First-principles data

Task: estimate the r2SCAN meta-GGA result for ScMg16Al12 [I-43m].
Answer: main component V_zz of the EFG tensor at Sc 0.00 ×10²¹ V/m², main component V_zz of the EFG tensor at Al -0.82 ×10²¹ V/m², EFG asymmetry parameter η at the Al site 0.03, Al quadrupolar coupling constant C_Q (absolute value) 2.90 MHz and highest Al NQR frequency 0.870 MHz

Task: estimate the r2SCAN meta-GGA result for HfZrTiNi2Pd2As4 [Pm].
Answer: main component V_zz of the EFG tensor at Hf 12.5 ×10²¹ V/m², EFG asymmetry parameter η at the Hf site 0.60, Hf quadrupolar coupling constant C_Q (absolute value) 1015 MHz, highest Hf NQR frequency 209 MHz, main component V_zz of the EFG tensor at Zr -2.61 ×10²¹ V/m² and EFG asymmetry parameter η at the Zr site 0.61

Task: estimate the r2SCAN meta-GGA result for Ca2Mg3Cu2Ga [Cm].
Answer: main component V_zz of the EFG tensor at Ga 5.10 ×10²¹ V/m², EFG asymmetry parameter η at the Ga site 0.61, Ga quadrupolar coupling constant C_Q (absolute value) 21.1 MHz and highest Ga NQR frequency 11.2 MHz

Task: estimate the r2SCAN meta-GGA result for Ca3Ni2Zn9 [Immm].
Answer: main component V_zz of the EFG tensor at Ni 2.09 ×10²¹ V/m², EFG asymmetry parameter η at the Ni site 0.93, Ni quadrupolar coupling constant C_Q (absolute value) 8.20 MHz and highest Ni NQR frequency 4.65 MHz